Q: What does DFT (r2SCAN) give for KGdO₂ (R3̄m, no. 166)?
A: The E_f is -2.9 eV/atom.

Q: What does DFT (r2SCAN) give for LaIrIn2 (Cmcm)?
A: The E_f is -0.7 eV/atom.